Relaxed structures from a DFT study of Ag at the coincidence interface of Ir(111) with β-Si3N4(0001)

They can include metastable forms and reference structures, such as a clean host or a free molecule. Learned potentials proposed many of the starting structures, and made any amorphous part.

A slab (AgIr125N96Si72), relaxed in r2SCAN with the first 67 atoms held:
294
Lattice="13.5935 0 0 -6.7967 11.7723 0 0 0 34.08" pbc="T T F"
N 4.512 0.007 15.265
N 11.263 1.143 15.309
N 2.021 1.412 15.267
N 6.974 1.462 15.267
Si 5.238 1.579 15.294
N 4.63 4.959 15.343
N 0.153 5.286 15.309
N 8.916 5.365 15.309
N -2.256 8.92 15.267
N 1.944 9.202 15.343
N 6.962 9.406 15.343
Si -1.286 10.365 15.294
Si -4.009 11.622 15.294
Si -1.24 2.526 15.41
Si 9.57 3.73 15.41
Si -1.59 5.539 15.41
Si 5.612 6.444 15.424
Si 2.74 7.608 15.424
Si 5.184 9.514 15.424
N 11.308 3.931 15.517
N 4.512 7.856 15.495
Si 10.638 0.276 16.682
Si 7.883 1.437 16.733
Si 1.588 2.211 16.733
N 4.718 2.366 16.71
N 2.419 3.825 16.675
Si 4.221 4.007 16.731
Si 1.216 5.178 16.682
Si 8.479 6.34 16.682
N 6.784 6.451 16.665
N 2.16 6.59 16.665
N -4.545 8.058 16.675
Si -2.731 8.146 16.733
Si 7.99 9.528 16.731
Si 1.325 10.032 16.731
N -0.345 10.422 16.71
N 4.593 10.525 16.665
N -4.431 10.778 16.71
N 2.068 11.683 16.675
N -0.155 2.509 16.801
N 9.012 2.798 16.801
N -2.118 6.487 16.801
Ir 4.514 1.592 18.641
Ir 10.074 1.666 18.585
Ir 0.295 3.995 18.585
Ir 9.963 6.134 18.585
Ir -3.658 10.989 18.641
Ir -0.913 10.986 18.641
Ir -0.835 1.588 18.661
Ir 8.554 3.848 18.661
Ir 7.115 6.255 18.73
Ir -0.98 6.359 18.661
Ir 1.825 6.401 18.73
Ir 4.596 10.91 18.73
Ir 11.308 3.931 18.84
Ir 3.032 3.961 18.783
Ir 5.827 3.951 18.783
Ir 8.624 8.521 18.783
Ir 0.473 8.669 18.783
Ir 7.236 10.947 18.783
Ir 1.879 11.084 18.783
Ir 1.815 1.53 18.889
Ir 7.179 1.582 18.889
Ir 4.49 6.31 18.857
Ir 3.184 8.647 18.857
Ir 5.862 8.61 18.857
Ir -2.255 8.682 18.889
N 4.512 0.007 6.5
N 11.309 3.931 6.518
N 4.512 7.855 6.518
N 11.292 1.085 6.72
N 2.058 1.45 6.712
N 6.989 1.411 6.712
N 4.492 5.014 6.717
N 0.189 5.34 6.72
N 8.852 5.369 6.72
N -2.307 8.933 6.712
N 2.061 9.293 6.717
N 6.983 9.259 6.717
Si 2.811 0.054 6.94
Si 5.403 1.457 6.94
Si -1.474 10.283 6.94
Si 12.12 2.436 6.956
Si 9.609 3.977 6.956
Si -1.395 5.381 6.956
Si 5.325 6.362 6.955
Si 2.812 7.899 6.955
Si 5.399 9.306 6.955
N 9.045 0.006 8.083
Si 10.8 0.193 8.061
Si 8.006 1.433 8.054
Si 1.53 2.321 8.054
N 4.71 2.465 8.138
N 2.247 3.933 8.083
Si 4.002 4.121 8.057
Si 1.207 5.36 8.061
Si 8.326 6.241 8.061
N 9.041 7.854 8.083
Si -2.798 8.041 8.054
Si 8.002 9.281 8.057
Si 1.533 10.165 8.057
N -0.255 10.379 8.138
N -4.512 10.721 8.138
N -0.256 2.537 8.155
N 9.087 2.872 8.155
N -2.091 6.385 8.155
N 6.541 6.459 8.156
N 2.288 6.797 8.156
N 4.707 10.31 8.156
N 4.512 0.007 9.527
N 11.335 1.014 9.58
N 1.974 1.447 9.57
N 7.029 1.485 9.57
Si 5.262 1.638 9.602
Si -1.248 2.469 9.623
Si 9.524 3.765 9.624
N 11.309 3.931 9.558
N 4.535 4.943 9.578
N 0.229 5.413 9.58
N 8.769 5.367 9.58
Si -1.536 5.561 9.623
Si 5.549 6.394 9.623
Si 2.728 7.689 9.623
N 4.512 7.855 9.557
N -2.263 8.861 9.57
N 1.978 9.292 9.578
N 7.023 9.331 9.578
Si 5.26 9.484 9.623
Si -1.247 10.314 9.602
Si -4.072 11.614 9.602
N 9.046 0.005 11.024
Si 10.808 0.187 11.014
Si 8.009 1.441 11.004
Si 1.522 2.319 11.004
N -0.25 2.49 11.047
N 4.749 2.501 11.019
N 9.043 2.89 11.047
N 2.247 3.935 11.024
Si 4.01 4.12 11.014
Si 1.208 5.37 11.014
Si 8.316 6.237 11.014
N -2.054 6.414 11.047
N 6.546 6.411 11.046
N 2.244 6.816 11.046
N 9.04 7.854 11.024
Si -2.792 8.035 11.004
Si 7.998 9.288 11.014
Si 1.528 10.158 11.014
N -0.244 10.328 11.019
N 4.746 10.34 11.046
N -4.563 10.738 11.019
N 4.512 0.007 12.427
N 2 1.444 12.444
N 7.012 1.465 12.444
N -2.273 8.886 12.444
N 11.325 1.043 12.458
Si 5.238 1.629 12.45
Si -1.246 2.493 12.493
Si 9.543 3.751 12.493
N 11.309 3.931 12.506
N 4.529 4.974 12.464
N 0.208 5.39 12.458
N 8.8 5.361 12.458
Si -1.558 5.55 12.493
Si 5.557 6.423 12.494
Si 2.749 7.667 12.495
N 4.512 7.856 12.5
N 2.008 9.281 12.464
N 6.999 9.311 12.464
Si 5.23 9.476 12.495
Si -1.243 10.34 12.45
Si -4.052 11.598 12.45
Si 10.815 0.194 13.894
Si 8.011 1.446 13.878
Si 1.517 2.318 13.878
N -0.255 2.484 13.935
N 4.743 2.499 13.878
N 9.041 2.897 13.935
N 2.251 3.941 13.935
Si 4.031 4.121 13.904
Si 1.199 5.372 13.894
Si 8.319 6.228 13.894
N -2.046 6.413 13.935
N 6.559 6.425 13.921
N 2.25 6.797 13.921
N 9.033 7.855 13.935
Si -2.789 8.03 13.878
Si 7.987 9.307 13.904
Si 1.518 10.139 13.904
N -0.243 10.334 13.878
N 4.727 10.344 13.921
N -4.558 10.734 13.878
N 2.252 11.771 13.935
Ir 11.319 0.818 20.844
Ir 0.403 5.488 20.845
Ir 8.613 5.475 20.841
Ir 0.424 0.786 20.997
Ir 3.197 0.764 20.951
Ir 5.828 0.76 20.953
Ir 8.603 0.817 21.021
Ir -0.929 3.137 21.004
Ir 1.763 3.137 21.02
Ir 4.484 3.135 20.957
Ir 9.947 3.147 21
Ir 7.239 3.157 20.992
Ir -2.278 5.496 21.003
Ir 3.113 5.493 20.971
Ir 5.867 5.467 20.984
Ir -3.623 7.825 21.02
Ir -0.919 7.839 20.997
Ir 7.251 7.82 20.972
Ir 1.773 7.87 20.983
Ir 4.512 7.851 21.02
Ir -4.984 10.186 20.954
Ir 0.444 10.232 20.955
Ir 3.171 10.242 20.972
Ir 5.9 10.216 20.986
Ir -2.286 10.257 20.954
Ir 1.792 -0.001 23.198
Ir 4.515 0.005 23.216
Ir 7.231 0.009 23.178
Ir 9.956 -0.001 23.189
Ir 0.42 2.351 23.202
Ir 3.152 2.353 23.179
Ir 5.873 2.364 23.19
Ir 8.592 2.371 23.205
Ir 11.3 2.353 23.181
Ir -0.918 4.708 23.185
Ir 1.795 4.721 23.189
Ir 4.501 4.706 23.187
Ir 7.222 4.723 23.197
Ir 9.949 4.719 23.186
Ir -2.273 7.059 23.204
Ir 0.45 7.068 23.196
Ir 3.143 7.075 23.193
Ir 5.871 7.053 23.193
Ir 8.583 7.057 23.184
Ir -3.638 9.416 23.178
Ir -0.92 9.42 23.196
Ir 1.796 9.435 23.186
Ir 4.527 9.425 23.195
Ir 7.244 9.411 23.185
Ir 5.866 11.763 23.195
Ir 1.792 1.566 25.415
Ir 4.502 1.568 25.396
Ir 7.227 1.577 25.412
Ir 9.955 1.579 25.392
Ir 12.672 1.568 25.41
Ir 0.431 3.927 25.393
Ir 3.142 3.925 25.396
Ir 5.871 3.929 25.4
Ir 8.591 3.932 25.401
Ir 11.311 3.926 25.403
Ir -0.92 6.28 25.402
Ir 1.789 6.28 25.404
Ir 4.511 6.282 25.401
Ir 7.237 6.28 25.403
Ir 9.954 6.278 25.393
Ir -2.279 8.639 25.415
Ir 0.436 8.636 25.4
Ir 3.155 8.638 25.401
Ir 5.875 8.637 25.404
Ir 8.598 8.634 25.4
Ir -3.639 10.988 25.393
Ir -0.925 10.997 25.392
Ir 1.798 11 25.393
Ir 4.517 10.996 25.405
Ir 7.232 10.991 25.402
Ir 0.402 0.803 27.592
Ir 3.191 0.802 27.585
Ir 5.878 0.786 27.576
Ir 8.591 0.793 27.574
Ir 11.298 0.786 27.575
Ir -0.931 3.149 27.575
Ir 1.789 3.147 27.576
Ir 4.517 3.149 27.559
Ir 7.232 3.144 27.577
Ir 9.951 3.147 27.576
Ir -2.283 5.49 27.577
Ir 0.438 5.497 27.576
Ir 3.152 5.5 27.569
Ir 5.873 5.492 27.575
Ir 8.592 5.497 27.574
Ir -3.634 7.843 27.573
Ir 1.791 7.85 27.574
Ir 4.512 7.848 27.576
Ir 7.23 7.842 27.569
Ir -0.923 7.851 27.579
Ir -5.003 10.171 27.567
Ir -2.277 10.203 27.583
Ir 0.442 10.204 27.559
Ir 3.153 10.207 27.569
Ir 5.87 10.203 27.579
Ag 1.802 0.002 29.792

A slab (AgIr125N96Si72), relaxed in r2SCAN with the first 67 atoms held:
294
Lattice="13.5935 0 0 -6.7967 11.7723 0 0 0 34.08" pbc="T T F"
N 4.512 0.007 15.265
N 11.263 1.143 15.309
N 2.021 1.412 15.267
N 6.974 1.462 15.267
Si 5.238 1.579 15.294
N 4.63 4.959 15.343
N 0.153 5.286 15.309
N 8.916 5.365 15.309
N -2.256 8.92 15.267
N 1.944 9.202 15.343
N 6.962 9.406 15.343
Si -1.286 10.365 15.294
Si -4.009 11.622 15.294
Si -1.24 2.526 15.41
Si 9.57 3.73 15.41
Si -1.59 5.539 15.41
Si 5.612 6.444 15.424
Si 2.74 7.608 15.424
Si 5.184 9.514 15.424
N 11.308 3.931 15.517
N 4.512 7.856 15.495
Si 10.638 0.276 16.682
Si 7.883 1.437 16.733
Si 1.588 2.211 16.733
N 4.718 2.366 16.71
N 2.419 3.825 16.675
Si 4.221 4.007 16.731
Si 1.216 5.178 16.682
Si 8.479 6.34 16.682
N 6.784 6.451 16.665
N 2.16 6.59 16.665
N -4.545 8.058 16.675
Si -2.731 8.146 16.733
Si 7.99 9.528 16.731
Si 1.325 10.032 16.731
N -0.345 10.422 16.71
N 4.593 10.525 16.665
N -4.431 10.778 16.71
N 2.068 11.683 16.675
N -0.155 2.509 16.801
N 9.012 2.798 16.801
N -2.118 6.487 16.801
Ir 4.514 1.592 18.641
Ir 10.074 1.666 18.585
Ir 0.295 3.995 18.585
Ir 9.963 6.134 18.585
Ir -3.658 10.989 18.641
Ir -0.913 10.986 18.641
Ir -0.835 1.588 18.661
Ir 8.554 3.848 18.661
Ir 7.115 6.255 18.73
Ir -0.98 6.359 18.661
Ir 1.825 6.401 18.73
Ir 4.596 10.91 18.73
Ir 11.308 3.931 18.84
Ir 3.032 3.961 18.783
Ir 5.827 3.951 18.783
Ir 8.624 8.521 18.783
Ir 0.473 8.669 18.783
Ir 7.236 10.947 18.783
Ir 1.879 11.084 18.783
Ir 1.815 1.53 18.889
Ir 7.179 1.582 18.889
Ir 4.49 6.31 18.857
Ir 3.184 8.647 18.857
Ir 5.862 8.61 18.857
Ir -2.255 8.682 18.889
Ag -4.422 9.486 5.533
N 4.5 0.007 6.51
N 11.308 3.922 6.517
N 4.535 7.848 6.514
N 11.291 1.076 6.713
N 2.058 1.417 6.72
N 6.966 1.413 6.725
N 4.485 5.004 6.715
N 0.19 5.339 6.716
N 8.859 5.371 6.718
N -2.374 8.95 6.686
N 7.026 9.246 6.717
N 2.08 9.286 6.709
Si -4.133 11.672 6.718
Si -1.503 10.316 6.934
Si 5.374 1.435 6.958
Si 12.126 2.423 6.957
Si 9.61 3.97 6.96
Si -1.393 5.366 6.96
Si 5.325 6.342 6.962
Si 2.827 7.89 6.957
Si 5.421 9.291 6.957
Si 1.545 2.296 8.041
Si 1.529 10.152 8.048
Si 10.798 0.189 8.057
Si 7.994 1.427 8.054
N 2.244 3.926 8.078
Si 3.996 4.107 8.061
Si 1.21 5.348 8.059
Si 8.319 6.224 8.07
N -2.087 6.388 8.148
N 9.033 7.846 8.08
Si -2.807 8.028 8.074
Si 8.006 9.298 8.13
N -0.27 10.327 8.119
N 4.735 10.303 8.147
N 2.243 11.768 8.075
N -0.255 2.532 8.154
N 4.703 2.465 8.15
N 9.083 2.869 8.154
N 6.54 6.453 8.159
N 2.292 6.79 8.151
N -4.549 10.723 8.175
N 4.521 0 9.53
N 11.332 1.009 9.575
N 1.982 1.453 9.571
N 7.028 1.478 9.573
Si 5.258 1.633 9.606
Si -1.244 2.464 9.62
Si 9.525 3.758 9.626
N 11.309 3.931 9.552
N 4.531 4.94 9.578
N 0.229 5.412 9.577
N 8.769 5.363 9.582
Si -1.533 5.558 9.626
Si 5.543 6.386 9.629
Si 2.721 7.682 9.623
N 4.506 7.849 9.553
N -2.264 8.855 9.561
N 1.978 9.288 9.571
N 7.006 9.312 9.599
Si 5.246 9.474 9.633
Si -1.25 10.315 9.601
Si -4.072 11.622 9.579
N 9.045 0.001 11.021
Si 10.805 0.187 11.015
Si 8.007 1.437 11.007
Si 1.524 2.317 11.001
N -0.251 2.488 11.044
N 4.75 2.499 11.022
N 9.044 2.887 11.047
N 2.246 3.936 11.023
Si 4.009 4.116 11.018
Si 1.208 5.367 11.015
Si 8.314 6.236 11.018
N -2.054 6.413 11.044
N 6.545 6.407 11.046
N 2.24 6.815 11.044
N 9.038 7.855 11.018
Si -2.793 8.033 11.007
Si 8.002 9.297 11.031
Si 1.528 10.154 11.013
N -0.243 10.319 11.013
N 4.739 10.337 11.046
N -4.562 10.744 11.016
N 4.513 0.007 12.427
N 2 1.445 12.443
N 7.012 1.462 12.445
N -2.272 8.885 12.44
Si -1.243 10.341 12.449
Si -4.053 11.599 12.447
N 11.324 1.042 12.455
Si 5.238 1.628 12.453
Si -1.245 2.491 12.492
Si 9.543 3.75 12.495
N 11.308 3.931 12.502
N 4.528 4.973 12.464
N 0.207 5.389 12.456
N 8.8 5.361 12.457
Si -1.558 5.549 12.495
Si 5.555 6.42 12.498
Si 2.748 7.665 12.495
N 4.512 7.854 12.495
N 2.008 9.28 12.461
N 6.997 9.313 12.47
Si 5.228 9.475 12.498
Si 10.814 0.195 13.896
Si 8.011 1.445 13.881
Si 1.517 2.318 13.879
N -0.256 2.484 13.932
N 4.744 2.499 13.878
N 9.041 2.897 13.933
N 2.251 3.941 13.934
Si 4.031 4.12 13.907
Si 1.198 5.371 13.896
Si 8.319 6.228 13.897
N -2.047 6.413 13.932
N 6.559 6.425 13.92
N 2.249 6.797 13.919
N 9.033 7.856 13.931
Si -2.789 8.031 13.88
Si 7.988 9.309 13.91
Si 1.518 10.138 13.906
N -0.243 10.332 13.875
N 4.725 10.344 13.92
N -4.557 10.735 13.876
N 2.252 11.77 13.933
Ir 11.317 0.819 20.842
Ir 0.403 5.487 20.844
Ir 8.612 5.475 20.843
Ir 0.422 0.786 20.996
Ir 3.198 0.764 20.951
Ir 5.829 0.762 20.952
Ir 8.602 0.817 21.022
Ir -0.931 3.138 21.004
Ir 1.762 3.138 21.02
Ir 4.485 3.136 20.956
Ir 9.948 3.147 21.004
Ir 7.237 3.155 20.995
Ir -2.279 5.496 21.004
Ir 3.113 5.493 20.971
Ir 5.866 5.467 20.985
Ir -3.624 7.824 21.019
Ir -0.919 7.839 20.997
Ir 7.252 7.818 20.971
Ir 1.772 7.871 20.983
Ir 4.512 7.851 21.019
Ir -4.985 10.185 20.954
Ir 0.443 10.232 20.955
Ir 3.17 10.242 20.973
Ir 5.899 10.217 20.986
Ir -2.286 10.257 20.953
Ir 1.791 -0.001 23.196
Ir 4.512 0.003 23.216
Ir 7.23 0.009 23.179
Ir 9.955 -0.001 23.189
Ir 0.422 2.351 23.202
Ir 3.149 2.354 23.18
Ir 5.869 2.363 23.197
Ir 8.591 2.372 23.204
Ir 11.303 2.352 23.188
Ir -0.918 4.71 23.185
Ir 1.793 4.722 23.189
Ir 4.499 4.707 23.186
Ir 7.221 4.724 23.196
Ir 9.948 4.72 23.185
Ir -2.273 7.059 23.204
Ir 0.449 7.069 23.196
Ir 3.142 7.075 23.193
Ir 5.87 7.054 23.193
Ir 8.582 7.062 23.19
Ir -3.638 9.418 23.178
Ir -0.92 9.421 23.196
Ir 1.795 9.436 23.186
Ir 4.526 9.426 23.194
Ir 7.243 9.414 23.186
Ir 5.867 11.762 23.195
Ir 1.791 1.57 25.412
Ir 4.506 1.572 25.39
Ir 7.227 1.578 25.413
Ir 9.952 1.58 25.392
Ir 12.665 1.572 25.403
Ir 0.427 3.929 25.391
Ir 3.143 3.927 25.394
Ir 5.871 3.93 25.4
Ir 8.589 3.933 25.403
Ir 11.309 3.928 25.403
Ir -0.921 6.281 25.403
Ir 1.788 6.282 25.404
Ir 4.51 6.282 25.403
Ir 7.235 6.279 25.404
Ir 9.953 6.277 25.393
Ir -2.279 8.638 25.413
Ir 0.435 8.637 25.401
Ir 3.154 8.639 25.401
Ir 5.874 8.636 25.402
Ir 8.597 8.629 25.395
Ir -3.639 10.988 25.391
Ir -0.924 10.999 25.39
Ir 1.797 11.002 25.395
Ir 4.514 10.998 25.404
Ir 7.23 10.991 25.4
Ir 0.436 0.785 27.582
Ir 3.156 0.786 27.575
Ir 5.869 0.786 27.576
Ir 8.59 0.795 27.574
Ir 11.304 0.787 27.575
Ir -0.929 3.146 27.576
Ir 1.787 3.139 27.573
Ir 4.513 3.146 27.56
Ir 7.228 3.143 27.579
Ir 9.953 3.146 27.577
Ir -2.284 5.492 27.577
Ir 0.438 5.495 27.576
Ir 3.149 5.498 27.569
Ir 5.871 5.494 27.576
Ir 8.591 5.501 27.576
Ir -3.638 7.85 27.573
Ir 7.231 7.848 27.569
Ir -0.926 7.855 27.579
Ir 1.79 7.852 27.575
Ir 4.512 7.852 27.576
Ir -5.007 10.206 27.56
Ir -2.285 10.209 27.578
Ir 0.437 10.205 27.56
Ir 3.155 10.209 27.569
Ir 5.876 10.21 27.575

A slab (AgIr125N96Si72), relaxed in r2SCAN with the first 67 atoms held:
294
Lattice="13.5935 0 0 -6.7967 11.7723 0 0 0 34.08" pbc="T T F"
N 4.512 0.007 15.265
N 11.263 1.143 15.309
N 2.021 1.412 15.267
N 6.974 1.462 15.267
Si 5.238 1.579 15.294
N 4.63 4.959 15.343
N 0.153 5.286 15.309
N 8.916 5.365 15.309
N -2.256 8.92 15.267
N 1.944 9.202 15.343
N 6.962 9.406 15.343
Si -1.286 10.365 15.294
Si -4.009 11.622 15.294
Si -1.24 2.526 15.41
Si 9.57 3.73 15.41
Si -1.59 5.539 15.41
Si 5.612 6.444 15.424
Si 2.74 7.608 15.424
Si 5.184 9.514 15.424
N 11.308 3.931 15.517
N 4.512 7.856 15.495
Si 10.638 0.276 16.682
Si 7.883 1.437 16.733
Si 1.588 2.211 16.733
N 4.718 2.366 16.71
N 2.419 3.825 16.675
Si 4.221 4.007 16.731
Si 1.216 5.178 16.682
Si 8.479 6.34 16.682
N 6.784 6.451 16.665
N 2.16 6.59 16.665
N -4.545 8.058 16.675
Si -2.731 8.146 16.733
Si 7.99 9.528 16.731
Si 1.325 10.032 16.731
N -0.345 10.422 16.71
N 4.593 10.525 16.665
N -4.431 10.778 16.71
N 2.068 11.683 16.675
N -0.155 2.509 16.801
N 9.012 2.798 16.801
N -2.118 6.487 16.801
Ir 4.514 1.592 18.641
Ir 10.074 1.666 18.585
Ir 0.295 3.995 18.585
Ir 9.963 6.134 18.585
Ir -3.658 10.989 18.641
Ir -0.913 10.986 18.641
Ir -0.835 1.588 18.661
Ir 8.554 3.848 18.661
Ir 7.115 6.255 18.73
Ir -0.98 6.359 18.661
Ir 1.825 6.401 18.73
Ir 4.596 10.91 18.73
Ir 11.308 3.931 18.84
Ir 3.032 3.961 18.783
Ir 5.827 3.951 18.783
Ir 8.624 8.521 18.783
Ir 0.473 8.669 18.783
Ir 7.236 10.947 18.783
Ir 1.879 11.084 18.783
Ir 1.815 1.53 18.889
Ir 7.179 1.582 18.889
Ir 4.49 6.31 18.857
Ir 3.184 8.647 18.857
Ir 5.862 8.61 18.857
Ir -2.255 8.682 18.889
Ag 0.77 11.07 5.53
N 11.317 3.935 6.517
N 4.507 7.878 6.514
N -2.278 11.768 6.511
N 11.288 1.089 6.718
N 7.008 1.343 6.686
N 2.068 1.429 6.726
N 4.489 5.033 6.71
N 0.197 5.343 6.713
N 8.852 5.369 6.716
N -2.278 8.949 6.72
N 2.051 9.336 6.717
N 6.995 9.257 6.715
Si -1.267 10.231 6.717
Si 5.389 1.415 6.934
Si 2.845 0.039 6.958
Si 12.124 2.44 6.96
Si 9.62 3.986 6.96
Si -1.388 5.393 6.957
Si 5.325 6.378 6.957
Si 2.814 7.924 6.957
Si 5.416 9.316 6.962
Si 4.015 4.123 8.048
Si -2.783 8.066 8.041
N 9.057 0.002 8.08
Si 10.819 0.195 8.07
Si 8.022 1.429 8.074
Si 1.542 2.312 8.054
N 4.763 2.477 8.119
N 9.082 2.873 8.149
N 2.259 3.933 8.075
Si 1.212 5.359 8.057
Si 8.334 6.249 8.059
N 2.281 6.824 8.147
N 9.049 7.855 8.078
Si 8.016 9.282 8.061
Si 1.516 10.159 8.13
N -0.251 2.534 8.155
N -2.087 6.388 8.154
N 6.545 6.465 8.152
N -0.238 10.346 8.175
N 4.713 10.312 8.159
N -4.509 10.716 8.15
N 4.514 0.018 9.53
N 11.339 1.015 9.582
N 1.981 1.45 9.573
N 7.035 1.486 9.562
Si 5.263 1.635 9.601
Si -1.242 2.472 9.626
Si 9.525 3.769 9.627
N 11.309 3.931 9.552
N 4.539 4.944 9.571
N 0.235 5.412 9.575
N 8.77 5.367 9.577
Si -1.534 5.566 9.62
Si 5.558 6.391 9.623
Si 2.743 7.682 9.633
N 4.521 7.853 9.553
N -2.272 8.865 9.57
N 2.004 9.286 9.599
N 7.027 9.329 9.578
Si 5.269 9.482 9.63
Si -1.255 10.31 9.579
Si -4.066 11.612 9.606
N 9.046 0.002 11.018
Si 10.811 0.185 11.019
Si 8.011 1.44 11.008
Si 1.527 2.318 11.007
N -0.248 2.491 11.047
N 4.756 2.505 11.014
N 9.044 2.89 11.044
N 2.251 3.935 11.021
Si 4.013 4.122 11.013
Si 1.21 5.367 11.015
Si 8.319 6.238 11.016
N -2.051 6.414 11.044
N 6.549 6.408 11.044
N 2.25 6.811 11.046
N 9.04 7.853 11.023
Si -2.791 8.037 11.001
Si 8.002 9.289 11.018
Si 1.518 10.156 11.031
N -0.249 10.325 11.017
N 4.75 10.339 11.046
N -4.562 10.739 11.022
N 4.512 0.008 12.427
N 2.002 1.445 12.445
N 7.012 1.465 12.44
Si 5.237 1.628 12.45
N -2.274 8.885 12.443
Si -1.244 10.338 12.447
N 11.325 1.043 12.457
Si -1.245 2.493 12.495
Si 9.544 3.751 12.495
N 11.309 3.931 12.502
N 4.53 4.975 12.461
N 0.209 5.389 12.455
N 8.801 5.36 12.456
Si -1.557 5.551 12.492
Si 5.559 6.422 12.495
Si 2.751 7.665 12.499
N 4.513 7.856 12.495
N 2.007 9.279 12.47
N 7 9.31 12.464
Si 5.233 9.476 12.498
Si -4.051 11.598 12.453
Si 10.815 0.194 13.897
Si 8.011 1.445 13.88
Si 1.518 2.318 13.881
N -0.255 2.485 13.933
N 4.745 2.5 13.875
N 9.041 2.897 13.932
N 2.252 3.941 13.932
Si 4.032 4.122 13.906
Si 1.198 5.371 13.896
Si 8.32 6.228 13.896
N -2.046 6.412 13.932
N 6.56 6.425 13.919
N 2.251 6.796 13.921
N 9.033 7.854 13.933
Si -2.788 8.03 13.879
Si 7.988 9.306 13.907
Si 1.515 10.139 13.91
N -0.244 10.334 13.876
N 4.727 10.344 13.92
N -4.559 10.734 13.878
N 2.252 11.771 13.931
Ir 11.317 0.819 20.842
Ir 0.403 5.487 20.844
Ir 8.612 5.475 20.844
Ir 0.422 0.787 20.996
Ir 3.198 0.764 20.951
Ir 5.828 0.762 20.952
Ir 8.602 0.817 21.022
Ir -0.931 3.138 21.004
Ir 1.762 3.138 21.02
Ir 4.485 3.136 20.956
Ir 9.948 3.147 21.004
Ir 7.237 3.155 20.995
Ir -2.279 5.496 21.004
Ir 3.113 5.493 20.971
Ir 5.866 5.467 20.985
Ir -3.624 7.824 21.019
Ir -0.919 7.839 20.997
Ir 7.252 7.818 20.971
Ir 1.772 7.871 20.983
Ir 4.512 7.851 21.02
Ir -4.985 10.185 20.954
Ir 0.443 10.232 20.955
Ir 3.17 10.242 20.973
Ir 5.899 10.217 20.986
Ir -2.286 10.257 20.953
Ir 1.79 0 23.196
Ir 4.512 0.004 23.217
Ir 7.23 0.009 23.179
Ir 9.955 -0.001 23.189
Ir 0.422 2.351 23.203
Ir 3.148 2.354 23.18
Ir 5.869 2.363 23.197
Ir 8.591 2.372 23.204
Ir 11.303 2.352 23.188
Ir -0.918 4.71 23.185
Ir 1.793 4.722 23.189
Ir 4.499 4.708 23.187
Ir 7.221 4.724 23.196
Ir 9.948 4.72 23.185
Ir -2.273 7.06 23.204
Ir 0.449 7.069 23.196
Ir 3.142 7.075 23.193
Ir 5.869 7.054 23.193
Ir 8.582 7.062 23.19
Ir -3.639 9.419 23.178
Ir -0.921 9.421 23.196
Ir 1.795 9.436 23.186
Ir 4.525 9.426 23.194
Ir 7.242 9.414 23.186
Ir 5.867 11.762 23.195
Ir 1.791 1.57 25.413
Ir 4.505 1.572 25.39
Ir 7.227 1.579 25.413
Ir 9.952 1.581 25.393
Ir 12.665 1.572 25.403
Ir 0.427 3.929 25.392
Ir 3.142 3.927 25.394
Ir 5.87 3.931 25.4
Ir 8.589 3.933 25.403
Ir 11.308 3.928 25.404
Ir -0.921 6.281 25.404
Ir 1.788 6.282 25.405
Ir 4.51 6.283 25.403
Ir 7.235 6.279 25.404
Ir 9.952 6.278 25.393
Ir -2.28 8.638 25.413
Ir 0.435 8.637 25.401
Ir 3.153 8.64 25.401
Ir 5.874 8.636 25.402
Ir 8.597 8.63 25.395
Ir -3.639 10.988 25.391
Ir -0.925 10.999 25.39
Ir 1.797 11.002 25.396
Ir 4.513 10.998 25.404
Ir 7.229 10.991 25.4
Ir 0.436 0.785 27.582
Ir 3.156 0.787 27.575
Ir 5.869 0.787 27.577
Ir 8.59 0.795 27.575
Ir 11.304 0.787 27.575
Ir -0.93 3.146 27.576
Ir 1.786 3.139 27.573
Ir 4.513 3.146 27.56
Ir 7.227 3.144 27.579
Ir 9.953 3.146 27.577
Ir -2.285 5.492 27.577
Ir 0.438 5.495 27.576
Ir 3.149 5.499 27.569
Ir 5.87 5.494 27.576
Ir 8.59 5.502 27.576
Ir -3.638 7.85 27.573
Ir 7.231 7.848 27.569
Ir -0.927 7.855 27.579
Ir 1.789 7.852 27.575
Ir 4.512 7.853 27.576
Ir -5.007 10.206 27.561
Ir -2.285 10.21 27.578
Ir 0.437 10.205 27.56
Ir 3.154 10.209 27.569
Ir 5.875 10.21 27.575
